Calculated properties

Within anisotropic Eliashberg theory in r²SCAN, ZnTi6N4 (Cmcm) is found to have a superconducting transition temperature from anisotropic Eliashberg theory in r2SCAN, including any correction for spin-orbit coupling of 0.7 K.
BaGd2NiO5 (Immm) was studied in r²SCAN+U, quasi-harmonic to first order, where its directionally averaged coefficient of linear thermal expansion αL at 300 K from r2SCAN+U equals 11.9 ×10⁻⁶ K⁻¹, its mean αL (r²SCAN+U, 300–1000 K) equals 13.03 ×10⁻⁶ K⁻¹, its thermodynamic Grüneisen parameter at 300 K from r2SCAN with a Hubbard U correction equals 1.97 and its product of volumetric thermal expansion coefficient and isothermal bulk modulus at 300 K (r2SCAN+U) equals 4.90 MPa/K.
Within PBEsol, B27 SiTi is found to have a ρel-ph (T = 300 K, lowest-resistivity direction) of 19.48 uOhm cm, a ρ_max/ρ_min over crystal directions of 1.02, a phonon contribution to the electrical resistivity at 77 K (Ziman formula) of 1.49 uOhm cm, a phonon-limited temperature coefficient of resistivity α (300 K) of 0.421 % per K, a Drude relaxation time at 300 K of 41.1 fs and an unscreened plasma energy ħω_p calculated with the PBEsol functional of 2.46 eV.
Within an optimally tuned hybrid (PBE-based, with a spin-orbit correction), GaPS2Se2 (P2_1/c) is found to have a calculated Eg^dir − Eg (optimally tuned hybrid) of 0.01 eV.
CCr2Si2Th (P4/mmm) was studied in PBEsol, where its E_form equals -0.56 eV/atom.
In the lab, GaLiTe2 (I-42d) shows a band gap of 2.31 eV (chalcopyrite) and a band gap of 2.41 eV (chalcopyrite, single crystal, 298 K). Within HSE06, chalcopyrite GaLiTe2 (I-42d) is found to have a calculated lowest direct bandgap of 2.57 eV, a calculated band gap with SOC of 2.22 eV, a calculated density of 4.59 g/cm³ and an E_hull (compound itself excluded from the hull) of -36 meV/atom.
The (001) facet of Ba3O7Sn2 (I4/mmm) was studied in r²SCAN+rVV10, where its surface energy γ equals 0.69 J/m².
Within r²SCAN, for the best-conducting or the mean polarisation, CrB-type ScSi (wavelength: 190, thickness: 10) (remark: above a zero of ε1 at 1.55 eV that is too damped to count) is found to have an energy of the first plasmon for the polarisation of highest conductivity or averaged over polarisations of 16.32 eV.
AlO6ScZn3 (R3m) was studied in first-order quasi-harmonic phonons in HSE06 (with r²SCAN's k-mesh correction), where its degree of cancellation of the positive part of the thermal expansion by negative-γ phonon modes at 300 K with the HSE06 hybrid functional equals 8 %.
Within r2SCAN, Zr5C4 (P-1) is found to have a magnetic moment of 0.00 Bohr magnetons per atom.
Within r²SCAN+rVV10, AlBa2C4LiN8 (P2_12_12_1) is found to have a calculated lowest direct bandgap of 4.69 eV.
InS4Sb (P2/m) was studied in r²SCAN+rVV10 with independent particles and HSE06's gap, at long wavelengths, where its independent-particle birefringence Δn in the long-wavelength limit equals 0.055 and its long-wavelength refractive index (IPA) equals 2.78.
Within HSE06, on the structure from r²SCAN, CaMnO2 (R-3m) is found to have a high-frequency dielectric constant of 3.86.
PbTeY2 (I4_1/amd) was studied in r²SCAN+rVV10 (remark: without scattering by electrons; metallic, and in good metals electrons carry most of the heat; the lattice part leaves out scattering by electrons, so may be too high), where its r2SCAN-BTE κl ∥ a at 300 K equals 18.68 W/(m·K), its lattice contribution to the thermal conductivity along b at 300 K (Boltzmann transport, r2SCAN meta-GGA) equals 18.68 W/(m·K), its lattice contribution to the c-axis thermal conductivity at 300 K from Boltzmann transport theory at the r2SCAN level equals 9.45 W/(m·K), its isotope-pure κph at T = 300 K, averaged over directions (BTE, r2SCAN) equals 15.93 W/(m·K) and its largest eigenvalue of κ_lat (r2SCAN, phonon BTE, T = 300 K) equals 18.68 W/(m·K).
Within linear response in r²SCAN, C54 Si2Ti (Fddd) (spin-orbit: if heavy) is found to have an electron-phonon coupling constant λ of 0.30.
AsSb3Te2 (C2/c) was studied in r²SCAN+rVV10, where its atomic volume equals 28.6 Å^3/atom.